Computed values

crystal & symmetry & method & remark & result \\
\hline
In3TiAl2Sb6 & Pmm2 & SevenNet-0 (machine-learned potential) & - & polycrystalline shear modulus in the Voigt-Reuss-Hill approximation 11.98 GPa; VRH Young's modulus 32.90 GPa; Poisson's ratio (Voigt–Reuss–Hill average) 0.374; polycrystalline longitudinal sound velocity 3.495 km/s; speed of sound (shear waves, polycrystal) 1.569 km/s; θ_D^el 163.5 K \\
Nb2VMo & Fm-3m & SevenNet-0 (machine-learned potential) & - & polycrystalline shear modulus in the Voigt-Reuss-Hill approximation 29.26 GPa; VRH Young's modulus 83.75 GPa; elastic stiffness c11 262.8 GPa; elastic stiffness c12 172.7 GPa; elastic stiffness c44 21.77 GPa; Poisson's ratio (Voigt–Reuss–Hill average) 0.431 \\
BaCuAs & P6_3/mmc & PET-OMAD-S (machine-learned potential) & - & polycrystalline shear modulus in the Voigt-Reuss-Hill approximation 33.79 GPa; VRH Young's modulus 83.91 GPa; elastic stiffness c11 112.5 GPa; elastic stiffness c12 31.54 GPa; elastic stiffness c13 32.18 GPa; elastic stiffness c33 77.21 GPa \\
MnNi5 & P4/mmm & MACE-MPA-0 (machine-learned potential) & not the ground state & polycrystalline shear modulus in the Voigt-Reuss-Hill approximation 87.22 GPa; VRH Young's modulus 223.2 GPa; elastic stiffness c11 308.3 GPa; elastic stiffness c12 44.25 GPa; elastic stiffness c13 138.3 GPa; elastic stiffness c33 268.3 GPa \\
hexagonal OsB & - & PET-OMAD-S (machine-learned potential) & - & polycrystalline shear modulus in the Voigt-Reuss-Hill approximation 187.6 GPa; VRH Young's modulus 477.0 GPa; elastic stiffness c11 563.7 GPa; elastic stiffness c12 194.3 GPa; elastic stiffness c13 241.9 GPa; elastic stiffness c33 670.7 GPa \\
LaAgBi2 & P4/nmm & PET-OMat-S (machine-learned potential) & - & polycrystalline shear modulus in the Voigt-Reuss-Hill approximation 26.17 GPa; VRH Young's modulus 66.91 GPa; elastic stiffness c11 85.93 GPa; elastic stiffness c12 40.26 GPa; elastic stiffness c13 35.64 GPa; elastic stiffness c33 64.08 GPa \\
La4AlPt3Ge4 & C2 & PET-OMAD-S (machine-learned potential) & - & polycrystalline shear modulus in the Voigt-Reuss-Hill approximation 34.75 GPa; VRH Young's modulus 92.65 GPa; maximum zone-centre phonon frequency ω_max of the modelled cell 351.3 1/cm; ΔH_mix relative to LaAlGe (I41md) and LaPtGe (I41md) -19.98 meV/atom; Poisson's ratio (Voigt–Reuss–Hill average) 0.333; polycrystalline longitudinal sound velocity 3.945 km/s \\
KLiO & P4/nmm & DFT (PBEsol) & - & polycrystalline shear modulus in the Voigt-Reuss-Hill approximation 25.24 GPa; VRH Young's modulus 61.50 GPa; elastic stiffness c13 26.92 GPa; elastic stiffness c33 30.81 GPa; elastic stiffness c44 26.34 GPa \\
ordered Sn0.25Si0.25Ge0.5 & P-4m2 & PET-OMAD-S (machine-learned potential) & - & polycrystalline shear modulus in the Voigt-Reuss-Hill approximation 28.39 GPa; VRH Young's modulus 73.53 GPa; elastic stiffness c11 103.9 GPa; elastic stiffness c12 30.36 GPa; elastic stiffness c13 45.93 GPa; elastic stiffness c33 85.96 GPa \\
Hf6Nb2VIn3 & Cmmm & PET-OMat-S (machine-learned potential) & - & polycrystalline shear modulus in the Voigt-Reuss-Hill approximation 40.65 GPa; VRH Young's modulus 108.1 GPa; Poisson's ratio (Voigt–Reuss–Hill average) 0.330; polycrystalline longitudinal sound velocity 3.818 km/s; speed of sound (shear waves, polycrystal) 1.923 km/s; θ_D^el 233.4 K \\
CaCuSi2 & P6_3/mmc & MACE-MPA-0 (machine-learned potential) & - & polycrystalline shear modulus in the Voigt-Reuss-Hill approximation 22.28 GPa; VRH Young's modulus 60.59 GPa; elastic stiffness c11 121.6 GPa; elastic stiffness c12 99.69 GPa; elastic stiffness c13 37.80 GPa; elastic stiffness c33 89.30 GPa \\
CdHg2Zn2Te5 & R3m & PET-MAD-S 1.6 (machine-learned potential) & - & polycrystalline shear modulus in the Voigt-Reuss-Hill approximation 16.73 GPa; VRH Young's modulus 44.25 GPa; elastic stiffness c11 65.88 GPa; elastic stiffness c12 29.05 GPa; elastic stiffness c13 26.91 GPa; elastic stiffness c33 77.63 GPa \\
CaLaZnCu & P3m1 & PET-OMat-S (machine-learned potential) & - & polycrystalline shear modulus in the Voigt-Reuss-Hill approximation 18.54 GPa; VRH Young's modulus 48.68 GPa; elastic stiffness c11 68.81 GPa; elastic stiffness c12 31.27 GPa; elastic stiffness c13 25.73 GPa; elastic stiffness c33 88.39 GPa \\
Ba2PtCu & Amm2 & MACE-MPA-0 (machine-learned potential) & - & polycrystalline shear modulus in the Voigt-Reuss-Hill approximation 15.73 GPa; VRH Young's modulus 40.21 GPa; Poisson's ratio (Voigt–Reuss–Hill average) 0.278; polycrystalline longitudinal sound velocity 2.696 km/s; speed of sound (shear waves, polycrystal) 1.495 km/s; θ_D^el 157.1 K \\
Bi2VO5 & Cmc2_1 & PET-OMat-S (machine-learned potential) & - & polycrystalline shear modulus in the Voigt-Reuss-Hill approximation 37.10 GPa; VRH Young's modulus 87.72 GPa; Poisson's ratio (Voigt–Reuss–Hill average) 0.182; polycrystalline longitudinal sound velocity 3.598 km/s; speed of sound (shear waves, polycrystal) 2.243 km/s; θ_D^el 295.4 K \\
Fr2Ga2Bi2O & C2/m & DFT (PBEsol) & - & polycrystalline shear modulus in the Voigt-Reuss-Hill approximation 12.86 GPa; VRH Young's modulus 32.30 GPa; Poisson's ratio (Voigt–Reuss–Hill average) 0.256; polycrystalline longitudinal sound velocity 2.283 km/s; speed of sound (shear waves, polycrystal) 1.308 km/s; θ_D^el 136.0 K \\